Relaxed structures from a DFT study of Te on Sb's site at the Sb core of the 30° Shockley partial in GaSb (F-43m)

They can include metastable forms and reference structures, such as a clean host or a free molecule. Learned potentials proposed many of the starting structures, and made any amorphous part.

The defect in the dipole's cell (Ga288Sb287Te, charge +1), relaxed in r2SCAN:
576
Lattice="23.1983 -21.2788 1.0439 21.9976 21.2788 -0.9209 0 0 17.3492" pbc="T T T"
Sb 13.517 10.182 -0.388
Ga 31.077 11.052 -0.313
Sb 18.606 6.638 -0.197
Sb 26.131 6.622 -0.164
Ga 21.119 7.511 -0.163
Ga 28.627 7.499 -0.222
Sb 21.086 10.166 -0.176
Sb 28.591 10.153 -0.227
Ga 23.593 11.044 -0.171
Ga 16.044 11.055 -0.249
Sb 16.07 13.718 -0.219
Ga 26.088 14.586 -0.164
Sb 23.712 3.084 -0.079
Ga 18.678 3.985 -0.126
Ga 26.206 3.969 -0.106
Sb 23.59 13.701 -0.132
Ga 18.593 14.596 -0.144
Sb 26.111 17.242 -0.083
Sb 18.658 17.254 -0.055
Ga 21.179 18.155 -0.026
Sb 14.016 -0.455 0.148
Ga 23.834 0.432 0.051
Ga 16.478 0.454 0.057
Ga 14.138 -3.104 0.296
Ga 29.067 -3.098 0.263
Sb 31.693 -7.503 0.432
Sb 34.228 -3.878 0.433
Ga 11.598 -6.915 0.502
Ga 34.211 -6.564 0.534
Te 11.626 -4.205 0.518
Sb 9.053 -7.585 0.642
Ga 6.591 -3.121 0.775
Ga 36.774 -3.037 0.929
Sb 6.645 -0.449 0.936
Ga 4.205 0.485 1.048
Sb 44.595 -0.457 1.182
Ga 42.119 0.447 1.247
Sb 4.564 3.124 1.305
Sb 36.935 -0.391 1.406
Ga 7.12 3.989 1.373
Sb 7.179 6.65 1.477
Ga 37.317 4.054 1.622
Sb 37.355 6.693 1.658
Ga 9.715 7.502 1.691
Sb 12.363 3.053 1.832
Sb 34.832 3.218 1.825
Ga 32.361 7.556 1.798
Sb 32.34 10.198 1.829
Ga 12.256 11.098 1.753
Sb 14.813 6.638 1.862
Sb 29.887 6.631 1.937
Sb 17.312 10.177 1.934
Sb 10.374 -0.653 2
Ga 14.873 3.981 1.95
Ga 29.95 3.975 2.004
Sb 22.376 6.624 2.015
Ga 17.333 7.519 1.956
Ga 24.877 7.501 2.006
Sb 24.841 10.155 1.994
Ga 27.339 11.03 1.952
Ga 19.828 11.053 1.99
Sb 19.839 13.711 2.029
Sb 27.322 13.683 1.986
Ga 22.349 14.596 2.048
Sb 32.521 -0.438 2.131
Sb 19.946 3.093 2.067
Sb 27.465 3.085 2.065
Ga 22.449 3.971 2.077
Sb 22.399 17.253 2.137
Ga 24.903 18.154 2.116
Sb 25.134 -0.455 2.21
Ga 20.105 0.446 2.241
Ga 27.626 0.432 2.167
Ga 22.764 -17.265 2.349
Sb 17.614 -0.445 2.29
Ga 12.748 0.452 2.277
Sb 20.262 -18.166 2.382
Sb 22.832 -14.61 2.429
Ga 25.342 -13.724 2.44
Ga 22.834 -6.641 2.438
Sb 22.772 -3.987 2.368
Ga 17.76 -3.095 2.388
Ga 25.275 -3.107 2.373
Ga 17.849 -13.71 2.494
Sb 17.855 -11.06 2.521
Sb 25.369 -11.067 2.471
Ga 20.353 -10.177 2.472
Ga 27.884 -10.187 2.518
Sb 20.332 -7.524 2.455
Sb 27.878 -7.529 2.492
Ga 15.328 -6.672 2.533
Sb 15.273 -4.016 2.498
Sb 30.354 -3.981 2.476
Ga 32.864 -3.055 2.529
Ga 30.394 -6.64 2.574
Sb 32.942 -11.098 2.684
Ga 12.846 -10.227 2.657
Sb 12.842 -7.573 2.708
Sb 35.478 -7.501 2.739
Ga 10.285 -3.207 2.701
Ga 34.81 0.705 2.661
Ga 7.816 -6.729 2.842
Sb 7.814 -4.084 2.886
Ga 38.011 -6.653 2.982
Ga 8.095 0.456 3.002
Sb 38.065 -3.992 3.071
Ga 40.614 -3.126 3.168
Sb 3.047 -0.457 3.222
Ga 0.572 0.458 3.287
Sb 40.889 -0.471 3.401
Ga 38.422 0.393 3.503
Sb 8.433 3.07 3.528
Sb 38.539 3.086 3.733
Ga 36.109 7.559 3.844
Ga 10.999 3.888 3.926
Sb 10.996 6.577 3.893
Ga 33.626 4.167 3.985
Sb 33.59 6.776 3.98
Ga 13.517 7.503 4.005
Sb 13.518 10.181 3.95
Ga 31.09 11.042 4.024
Sb 18.601 6.632 4.142
Ga 28.635 7.51 4.111
Sb 28.595 10.162 4.11
Ga 16.041 11.062 4.09
Sb 16.06 13.728 4.123
Sb 16.155 3.096 4.163
Sb 31.21 3.088 4.157
Ga 18.672 3.978 4.216
Ga 26.207 3.967 4.229
Sb 26.141 6.621 4.17
Ga 21.113 7.509 4.176
Sb 21.087 10.165 4.16
Ga 23.594 11.047 4.167
Sb 23.601 13.705 4.203
Ga 18.584 14.598 4.201
Ga 26.103 14.592 4.176
Ga 31.278 0.406 4.31
Sb 23.715 3.086 4.256
Sb 18.639 17.255 4.297
Sb 26.152 17.252 4.251
Ga 21.157 18.154 4.32
Sb 28.808 -0.458 4.391
Sb 21.397 -0.449 4.395
Ga 23.884 0.436 4.371
Ga 16.303 0.454 4.43
Sb 23.997 -18.159 4.511
Ga 26.517 -17.259 4.526
Ga 21.51 -3.1 4.525
Ga 19.021 -17.272 4.57
Sb 19.083 -14.614 4.644
Sb 26.593 -14.603 4.613
Ga 21.582 -13.724 4.607
Sb 21.599 -11.067 4.638
Ga 24.105 -10.183 4.636
Sb 24.089 -7.528 4.617
Ga 26.6 -6.651 4.645
Ga 19.08 -6.643 4.623
Sb 19.016 -3.99 4.558
Sb 26.544 -3.997 4.565
Ga 29.051 -3.102 4.607
Sb 13.798 -0.466 4.554
Ga 29.117 -13.725 4.679
Sb 29.156 -11.061 4.701
Ga 16.606 -10.185 4.7
Sb 16.586 -7.534 4.693
Ga 14.015 -3.11 4.656
Sb 14.118 -11.083 4.794
Ga 31.682 -10.179 4.825
Sb 31.698 -7.502 4.768
Sb 34.247 -3.881 4.767
Ga 11.537 -6.666 4.861
Ga 34.219 -6.566 4.868
Sb 11.538 -3.994 4.881
Sb 9.066 -7.586 4.987
Ga 6.659 -3.139 5.117
Ga 36.817 -3.081 5.245
Sb 6.911 -0.476 5.219
Ga 34.9 0.698 5.174
Ga 4.409 0.457 5.339
Sb 44.508 -0.457 5.555
Ga 42.03 0.45 5.635
Sb 4.593 3.113 5.631
Sb 37.184 -0.462 5.69
Ga 7.134 3.983 5.693
Sb 7.191 6.646 5.801
Ga 37.343 4.061 5.917
Sb 37.363 6.7 5.99
Ga 9.723 7.502 6.022
Sb 34.875 3.197 6.074
Ga 12.257 11.101 6.09
Sb 12.323 3.032 6.189
Sb 14.801 6.623 6.205
Ga 32.353 7.568 6.183
Sb 32.339 10.206 6.188
Ga 14.851 3.958 6.295
Ga 29.939 3.979 6.303
Sb 22.378 6.625 6.35
Sb 29.88 6.635 6.276
Ga 17.323 7.51 6.294
Ga 24.88 7.5 6.338
Sb 17.309 10.17 6.268
Sb 24.84 10.153 6.33
Ga 19.827 11.047 6.326
Ga 27.337 11.027 6.291
Sb 27.321 13.678 6.331
Sb 32.748 -0.38 6.411
Sb 19.952 3.094 6.402
Sb 27.457 3.085 6.406
Ga 22.453 3.972 6.414
Sb 19.844 13.705 6.361
Ga 22.354 14.595 6.38
Ga 24.915 18.159 6.44
Ga 20.13 0.447 6.537
Ga 27.576 0.431 6.55
Sb 22.411 17.252 6.462
Sb 17.649 -0.451 6.559
Sb 25.097 -0.459 6.576
Sb 20.246 -18.164 6.726
Ga 22.753 -17.263 6.692
Sb 22.765 -3.989 6.71
Ga 17.761 -3.102 6.718
Ga 25.268 -3.11 6.713
Sb 22.826 -14.607 6.769
Ga 17.855 -13.706 6.826
Ga 25.336 -13.716 6.78
Sb 25.369 -11.059 6.809
Ga 20.352 -10.175 6.812
Sb 20.326 -7.522 6.798
Sb 27.887 -7.518 6.828
Ga 22.828 -6.642 6.779
Sb 15.281 -4.011 6.804
Sb 30.377 -3.959 6.807
Ga 12.566 0.432 6.771
Sb 17.855 -11.056 6.861
Ga 27.886 -10.178 6.858
Ga 15.321 -6.664 6.861
Ga 30.407 -6.624 6.907
Ga 32.892 -3.016 6.851
Sb 32.944 -11.098 7.02
Ga 12.847 -10.229 6.964
Sb 12.841 -7.587 6.965
Sb 35.473 -7.499 7.081
Ga 7.811 -6.729 7.179
Ga 10.296 -3.253 7.153
Ga 38.003 -6.648 7.334
Sb 7.813 -4.089 7.266
Sb 38.046 -3.985 7.439
Ga 40.589 -3.113 7.52
Sb 3.104 -0.45 7.483
Ga 7.935 0.486 7.505
Ga 0.627 0.459 7.564
Sb 10.288 -0.661 7.756
Sb 40.766 -0.45 7.798
Ga 38.279 0.485 7.943
Sb 8.393 3.095 7.886
Sb 38.509 3.145 8.085
Sb 10.985 6.586 8.235
Ga 36.108 7.561 8.181
Ga 10.976 3.902 8.272
Ga 33.642 4.003 8.296
Sb 33.625 6.661 8.304
Ga 13.51 7.506 8.343
Sb 13.518 10.183 8.286
Sb 28.59 10.15 8.448
Ga 16.044 11.056 8.426
Ga 31.071 11.059 8.362
Sb 16.174 3.093 8.496
Sb 31.176 3.116 8.483
Ga 18.678 3.988 8.548
Sb 18.608 6.64 8.477
Sb 26.13 6.62 8.51
Ga 21.119 7.513 8.512
Ga 28.624 7.498 8.452
Sb 21.087 10.167 8.498
Ga 23.593 11.045 8.504
Sb 16.071 13.719 8.455
Sb 23.591 13.702 8.543
Ga 18.594 14.597 8.531
Ga 26.089 14.587 8.512
Ga 31.406 0.473 8.554
Sb 23.711 3.083 8.596
Ga 26.204 3.968 8.568
Sb 26.119 17.243 8.593
Sb 18.661 17.255 8.62
Sb 21.342 -0.45 8.746
Sb 28.913 -0.449 8.688
Ga 23.833 0.431 8.725
Ga 16.467 0.457 8.732
Ga 21.182 18.155 8.651
Sb 24.009 -18.159 8.839
Sb 14.024 -0.476 8.824
Ga 19.017 -17.267 8.916
Ga 26.528 -17.261 8.851
Sb 26.599 -14.605 8.94
Ga 21.579 -13.722 8.947
Sb 19.006 -3.987 8.898
Sb 26.553 -3.987 8.9
Ga 21.5 -3.101 8.865
Ga 29.065 -3.099 8.937
Sb 19.077 -14.609 8.985
Ga 29.125 -13.734 9.008
Sb 21.602 -11.065 8.976
Sb 29.158 -11.068 9.036
Ga 16.593 -10.187 9.038
Ga 24.108 -10.18 8.975
Sb 16.568 -7.534 9.03
Sb 24.096 -7.524 8.953
Ga 19.063 -6.641 8.964
Ga 26.607 -6.644 8.98
Ga 14.037 -3.137 8.977
Sb 14.096 -11.067 9.133
Sb 31.693 -7.503 9.107
Sb 34.228 -3.878 9.107
Ga 31.681 -10.181 9.16
Ga 11.604 -6.828 9.177
Ga 34.211 -6.564 9.209
Sb 11.631 -4.214 9.188
Sb 9.076 -7.587 9.317
Ga 6.603 -3.126 9.452
Ga 36.774 -3.036 9.603
Sb 6.646 -0.45 9.612
Ga 4.209 0.485 9.723
Sb 44.596 -0.457 9.858
Ga 42.12 0.447 9.922
Sb 4.564 3.124 9.98
Ga 7.118 3.994 10.048
Sb 36.935 -0.391 10.081
Sb 7.179 6.653 10.152
Ga 37.316 4.056 10.298
Sb 37.353 6.696 10.334
Ga 9.715 7.504 10.365
Ga 12.257 11.099 10.427
Sb 12.362 3.052 10.504
Sb 34.832 3.218 10.5
Sb 14.814 6.64 10.537
Ga 32.36 7.557 10.472
Sb 32.34 10.197 10.499
Ga 14.87 3.982 10.622
Sb 29.887 6.63 10.611
Ga 17.333 7.52 10.63
Sb 17.313 10.178 10.609
Ga 27.339 11.032 10.624
Sb 10.368 -0.668 10.682
Sb 19.946 3.094 10.741
Sb 27.464 3.084 10.74
Ga 29.949 3.974 10.679
Sb 22.376 6.624 10.69
Ga 24.877 7.502 10.68
Sb 24.841 10.155 10.668
Ga 19.829 11.054 10.664
Sb 19.841 13.712 10.704
Sb 27.328 13.684 10.659
Ga 22.35 14.597 10.722
Sb 32.521 -0.438 10.805
Ga 27.625 0.431 10.842
Ga 22.448 3.972 10.752
Sb 22.405 17.254 10.813
Ga 24.911 18.154 10.791
Sb 25.133 -0.456 10.884
Ga 12.736 0.447 10.931
Ga 20.103 0.447 10.915
Ga 22.764 -17.264 11.023
Sb 22.77 -3.987 11.043
Ga 25.274 -3.107 11.048
Sb 17.615 -0.446 10.96
Sb 20.262 -18.166 11.056
Sb 22.832 -14.609 11.103
Ga 25.342 -13.724 11.114
Sb 25.368 -11.067 11.146
Ga 20.351 -10.176 11.147
Sb 20.33 -7.523 11.128
Ga 22.832 -6.641 11.113
Sb 15.279 -4.008 11.149
Ga 17.76 -3.098 11.066
Ga 17.847 -13.709 11.169
Sb 17.853 -11.059 11.194
Ga 27.884 -10.187 11.192
Sb 27.877 -7.529 11.166
Ga 15.315 -6.662 11.208
Ga 30.393 -6.64 11.249
Sb 30.353 -3.981 11.15
Ga 32.863 -3.055 11.204
Ga 12.847 -10.227 11.335
Ga 10.328 -3.256 11.288
Ga 34.81 0.705 11.335
Sb 32.942 -11.096 11.359
Sb 12.837 -7.583 11.364
Sb 35.478 -7.501 11.413
Ga 7.818 -6.717 11.497
Sb 7.839 -4.074 11.563
Ga 38.011 -6.653 11.657
Sb 38.066 -3.992 11.745
Ga 8.11 0.46 11.667
Ga 40.614 -3.126 11.842
Sb 3.049 -0.457 11.896
Ga 0.574 0.457 11.963
Sb 40.89 -0.471 12.075
Ga 38.423 0.393 12.178
Sb 8.431 3.073 12.202
Sb 38.539 3.085 12.408
Ga 36.109 7.559 12.524
Ga 10.996 3.891 12.593
Sb 10.995 6.579 12.567
Sb 13.518 10.182 12.625
Ga 33.626 4.167 12.66
Sb 33.589 6.775 12.654
Ga 13.517 7.504 12.678
Ga 31.09 11.041 12.693
Sb 16.155 3.096 12.834
Sb 31.21 3.088 12.831
Sb 18.601 6.633 12.816
Sb 26.141 6.621 12.845
Ga 28.635 7.51 12.785
Sb 21.088 10.166 12.835
Sb 28.595 10.162 12.782
Ga 23.595 11.048 12.841
Ga 16.041 11.063 12.765
Sb 16.06 13.729 12.798
Ga 26.104 14.593 12.844
Sb 23.716 3.086 12.93
Ga 18.672 3.978 12.889
Ga 26.207 3.967 12.903
Ga 21.113 7.51 12.85
Sb 23.602 13.706 12.877
Ga 18.584 14.598 12.876
Sb 26.161 17.253 12.929
Ga 23.884 0.436 13.046
Ga 31.278 0.406 12.985
Sb 18.639 17.255 12.972
Ga 21.158 18.154 12.994
Sb 28.808 -0.458 13.066
Sb 21.397 -0.449 13.069
Ga 16.304 0.454 13.097
Sb 23.997 -18.159 13.185
Ga 19.021 -17.272 13.245
Ga 26.517 -17.259 13.2
Sb 19.02 -3.992 13.232
Sb 26.544 -3.997 13.24
Ga 21.513 -3.101 13.203
Sb 13.8 -0.468 13.209
Sb 19.083 -14.614 13.318
Sb 26.594 -14.603 13.288
Ga 21.582 -13.724 13.281
Sb 21.599 -11.067 13.312
Ga 24.106 -10.183 13.311
Sb 24.089 -7.528 13.291
Ga 26.6 -6.652 13.319
Ga 19.081 -6.644 13.3
Ga 14.018 -3.112 13.303
Ga 29.051 -3.102 13.282
Ga 29.117 -13.724 13.354
Sb 29.156 -11.06 13.376
Ga 16.606 -10.185 13.375
Sb 16.587 -7.535 13.359
Sb 31.698 -7.502 13.443
Sb 34.247 -3.881 13.442
Sb 14.118 -11.083 13.472
Ga 31.682 -10.178 13.499
Ga 11.537 -6.666 13.511
Ga 34.22 -6.566 13.543
Sb 11.539 -3.994 13.526
Sb 9.067 -7.587 13.645
Ga 6.672 -3.141 13.779
Ga 34.899 0.698 13.848
Ga 36.817 -3.081 13.919
Sb 6.914 -0.476 13.883
Ga 4.411 0.456 14.013
Sb 44.509 -0.457 14.23
Ga 42.03 0.449 14.31
Sb 4.593 3.113 14.306
Sb 37.183 -0.463 14.364
Ga 7.134 3.983 14.366
Sb 7.191 6.646 14.477
Ga 37.344 4.058 14.592
Sb 34.875 3.196 14.749
Sb 37.364 6.697 14.666
Ga 9.722 7.502 14.696
Ga 12.256 11.1 14.765
Sb 12.322 3.037 14.86
Sb 14.8 6.622 14.879
Sb 29.88 6.635 14.95
Ga 32.354 7.566 14.858
Sb 17.309 10.169 14.943
Sb 32.338 10.205 14.859
Ga 14.852 3.957 14.967
Ga 29.94 3.979 14.978
Sb 22.379 6.625 15.024
Ga 17.323 7.509 14.968
Ga 24.88 7.5 15.012
Sb 24.84 10.153 15.005
Ga 19.827 11.047 15
Ga 27.339 11.026 14.963
Sb 19.844 13.705 15.036
Sb 27.318 13.678 15.003
Sb 32.748 -0.381 15.086
Sb 19.952 3.094 15.076
Sb 27.458 3.085 15.08
Ga 22.453 3.972 15.088
Ga 22.354 14.594 15.054
Sb 22.409 17.252 15.137
Ga 24.913 18.16 15.11
Sb 17.649 -0.45 15.229
Ga 20.132 0.446 15.211
Ga 27.577 0.432 15.225
Sb 25.098 -0.459 15.251
Sb 20.246 -18.164 15.4
Ga 22.753 -17.263 15.366
Sb 22.826 -14.608 15.444
Sb 22.768 -3.989 15.386
Ga 17.769 -3.1 15.393
Ga 25.271 -3.109 15.388
Ga 12.577 0.436 15.42
Ga 17.856 -13.708 15.501
Ga 25.336 -13.716 15.455
Sb 17.857 -11.058 15.534
Sb 25.369 -11.059 15.483
Ga 20.355 -10.177 15.487
Ga 27.887 -10.178 15.533
Sb 20.33 -7.524 15.472
Sb 27.888 -7.518 15.503
Ga 15.335 -6.676 15.536
Ga 22.831 -6.642 15.455
Sb 15.284 -4.022 15.45
Sb 30.377 -3.959 15.482
Ga 32.892 -3.017 15.526
Ga 12.846 -10.23 15.643
Sb 12.845 -7.578 15.62
Ga 30.407 -6.624 15.582
Sb 32.944 -11.098 15.695
Sb 35.473 -7.5 15.755
Ga 7.811 -6.74 15.832
Ga 10.27 -3.217 15.755
Sb 7.809 -4.099 15.949
Ga 38.002 -6.649 16.008
Sb 38.045 -3.985 16.113
Ga 40.588 -3.114 16.193
Sb 3.104 -0.45 16.156
Ga 0.627 0.459 16.239
Ga 7.926 0.48 16.171
Sb 10.298 -0.648 16.432
Sb 40.766 -0.451 16.472
Ga 38.279 0.483 16.617
Sb 8.394 3.09 16.558
Sb 38.51 3.143 16.76
Ga 10.976 3.9 16.946
Sb 10.985 6.584 16.909
Ga 36.109 7.559 16.855
Ga 33.642 4.002 16.971
Sb 33.626 6.661 16.979
Ga 13.51 7.505 17.017
Ga 31.407 0.474 17.229
Sb 16.172 3.09 17.171
Sb 31.176 3.117 17.157
Sb 21.344 -0.449 17.421
Sb 28.914 -0.449 17.363
Sb 24.009 -18.159 17.513
Ga 26.528 -17.261 17.525
Ga 21.503 -3.1 17.54
Ga 19.017 -17.268 17.591
Sb 26.599 -14.606 17.615
Ga 21.58 -13.723 17.622
Ga 24.11 -10.18 17.65
Sb 24.098 -7.524 17.628
Ga 19.071 -6.643 17.639
Sb 19.007 -3.989 17.573
Sb 26.556 -3.987 17.575
Sb 19.079 -14.61 17.659
Ga 29.125 -13.735 17.684
Sb 21.604 -11.066 17.651
Sb 29.158 -11.068 17.711
Ga 16.597 -10.193 17.713
Sb 16.577 -7.539 17.705
Ga 26.609 -6.644 17.655
Sb 14.098 -11.068 17.808
Ga 31.681 -10.181 17.835
